According to SevenNet-0 (machine-learned potential), CaIr2B2 (space group Fddd) has an E_f of -0.67 eV per atom. At the r²SCAN level, V_Ni (q = 0) in Y2IrNi (space group Fm-3m) (32 atoms per supercell, pure elements as reference) shows a formation energy E_f of 0.04 eV. At the HSE06 level, the (0001) surface of InSnI3 (space group R-3) (7.8 Å slab) shows a surface energy per unit area of 0.07 J/m². At the SevenNet-0 (machine-learned potential) level, O_i (q = 0) in ordered Hf0.2Zr0.8C (space group C2/m) (30 atoms per supercell, pure elements as reference) shows a formation energy E_f of 0.03 eV. At the HSEsol level, Co_Pt (site 1 of 3) in PtPdSi (space group Pm) (1 out of 12) shows a D(E) averaged from about 0.4 eV below to about 0.4 eV above E_F of 0.202 states/eV per atom. At the r2SCAN+D4 level, In_Al (q = 0) (site 2 of 3) in Ba2AuIn3Al4 (space group P-4m2) (30 atoms per supercell, pure elements as reference) shows a formation energy E_f of -0.30 eV. According to HSE06, the (101) surface of NbV4Pt5 (space group P4/mmm) (10.7 Å slab) has a calculated E_gap of 0.00 eV. At the mTASK level, Mg3TaPd4 (space group P4/mmm) shows a D(E) averaged from about 0.4 eV below to about 0.4 eV above E_F of 0.373 states/eV per atom. According to r2SCANh, Ga3Al4BN8 (space group Cm) has a calculated largest energy gap near the Fermi level of 4.206 eV and a calculated HOMO-LUMO energy gap ΔE_HL of 4.206 eV. At the r²SCAN level, Sn2Ge2RuP4 (space group P1) shows an electron effective mass m* of 0.21 m₀. At the r²SCAN level, Cu_Cr in Hf2CrSi2 (space group P4/mbm) (1 out of 6) shows a cell parameter a of 6.438 Å, a unit-cell parameter c of 3.844 Å, a mean distance between the dopant and its 4 nearest neighbours of 2.562 Å and a relative change in volume per atom of 0.211 %. At the MGGAC level, Cs2AlHF4 (space group P4/mmm) (remark: doubtful) shows a hole effective mass m_h* harmonically averaged over directions of 4.406 m₀. According to BLYP, the (001) surface of LaZrCu (space group Cmcm) (4.9 Å slab) has a D(E) averaged from about 0.2 eV below to about 0.2 eV above E_F of 1.568 states/eV per atom. At the PBEsol level, Sc_Nb in A15 niobium-germanium (Sc doping level: 8.33%) shows a D(E) averaged from about 0.4 eV below to about 0.4 eV above E_F of 1.068 states/eV per atom. At the PBEsol level, the (100) surface of Ta8W (space group I4/mmm) (19.6 Å slab) shows a surface energy per unit area of 2.80 J/m². According to vdW-DF-cx, the (010) surface of RbSbS2 (space group P-1) (9.2 Å slab) has an ionization energy of 4.64 eV. At the r²SCAN level, Ir_Y (q = 0) in Y4Ir7Ge6 (space group Im-3m) (34 atoms per supercell, pure elements as reference) shows a formation energy E_f of 4.62 eV. According to r2SCAN+rVV10, the (110) surface of Heusler TaNi2Ga (6.3 Å slab) has a surface energy per unit area of 2.41 J/m². According to HISS, the (010) surface of NbMo4 (space group Fmmm) (4.5 Å slab) has a D(E) averaged from about 0.2 eV below to about 0.2 eV above E_F of 0.790 states/eV per atom. At the PBEsol level, the (100) surface of Ta5Mo2 (space group I4/mmm) (8.1 Å film) shows a surface energy per unit area of 3.22 J/m². At the PBEsol level, V_Fe (q = 0) (8-fold site) in Fe3Co4Si (space group I4/mmm) (32-atom supercell) shows a D(E) averaged from about 0.4 eV below to about 0.4 eV above E_F of 0.740 states/eV per atom, a spin polarization around the Fermi energy of -43.09 %, a total spin magnetic moment of the cell of 51.32 μ_B and a maximum spin magnetic moment on a single atom of 2.763 μ_B. At the HSE12s level, the (001) surface of ScTiIr (space group Pnma) (7.7 Å slab) shows a D(E) averaged from about 0.2 eV below to about 0.2 eV above E_F of 0.694 states/eV per atom. At the HSE06 level, the (110) surface of SnCoGe (space group F-43m) (10.4 Å film) shows a calculated E_gap of 0.00 eV. According to PBEsol, the (101) surface of La2Ni2Ag (space group P4/mbm) (10.1 Å film) has a surface energy per unit area of 1.18 J/m².